First-principles data

1. monoclinic LiYO₂(10-1) surface: DFT (r2SCAN) ionization potential 5.3 eV
2. Li₈TiO₆(0001) surface (R-3, rhombohedral): DFT (r2SCAN) ionization potential 3.9 eV